formula  space group  functional  result
Mg2CrTi3S8  R-3m, no. 166  r2SCAN + spin-orbit coupling  Cr orbital moment for magnetization along the c axis -0.019 μB; Ti orbital moment for magnetization along the c axis -0.020 μB; local orbital moment on Cr for spin quantisation along the a axis -0.017 μB
SmCrS3  Pnma, no. 62  r²SCAN  Weiss constant θ without 4f-electron moments -60 K; maximum magnon propagation speed 12 km s⁻¹
TiV3  Cmcm, no. 63  r2SCAN + spin-orbit coupling  magneto-crystalline anisotropy energy density K_MCA 0.0004 MJ/m³; magnetocrystalline anisotropy (MCA) 0.00 meV per magnetic atom
CsHgCl2  I4/mmm, no. 139  r2SCAN+rVV10  absolute value of eQV_zz/h at the mercury nucleus 79.6 MHz; highest-frequency Hg NQR line 39.8 MHz